| compound | symmetry | case | method | remark | electron band mass [m0] | experiment |
|---|---|---|---|---|---|---|
| triclinic ordered LaIn₀.₂₅Ga₀.₇₅O₃ | P1̄, #2 | - | r²SCAN | - | 0.51 | - |
| monoclinic Sr₂CaZr₃O₉ | Pm, #6 | - | DFT-LDA | - | 0.72 | - |
| rhombohedral ordered Ba₃Mo₀.₅W₀.₅O₆ | R3̄, #148 | +2% biaxial strain in the (10-10) plane | GGA-PBEsol | doubtful | 1.62 | - |
| monoclinic InGaAl₄Se₆ | Cm, #8 | +2.25% shear strain between [010] and [001] | r2SCAN+rVV10 | doubtful | 0.56 | - |
| trigonal CdMg₅SSe₅ | P3m1, #156 | - | HSE | - | 0.23 | - |
| orthorhombic Ag₂Se (silver selenide) | Cmcm, #63 | on the lattice of Ag2S | r²SCAN | - | 0.20 | unstrained Ag2Se (P212121): electron mass = 0.19 m_e (in equilibrium with silver) |
| orthorhombic Ba₂ZnP₂ | Cmc2₁, #36 | - | r²SCAN | - | 0.51 | - |
| cubic MgBe₃Se₄ | P4̄3m, #215 | -1.5% biaxial strain in the (001) plane | rSCAN | - | 0.41 | - |
| trigonal BAl₂P₂As | P3m1, #156 | - | GGA-PBEsol | doubtful | 0.31 | - |
| monoclinic Pd₄Te₃SeBr₈ | Cm, #8 | - | rev-vdW-DF2 | doubtful | 0.60 | - |
| orthorhombic Ca₂CdTe₃ | Immm, #71 | - | mTASK | - | 0.71 | - |
| tetragonal CS₂ (carbon disulfide) | P4₂/mnm, #136 | - | PBEsol+D3 | - | 0.97 | - |
| triclinic ordered Au₂Si₀.₂₅Ge₀.₇₅S₃ | P1, #1 | on the lattice of Ag8SiGe3S12 | GGA-PBEsol | - | 0.80 | - |
| C6H5PO3 | P21/m | at 1 GPa | rVV10 | doubtful | 1.97 | - |
| monoclinic ordered Cs₂Rb₂Zn₀.₅Hg₀.₅Bi₂ | C2/m, #12 | at 0.5 GPa | WC | - | 0.23 | - |
| orthorhombic CCl₂F₃I | Cmce, #64 | +2.4% uniaxial strain along [001] | r2SCAN+D3(BJ)-ATM | doubtful | 3.12 | - |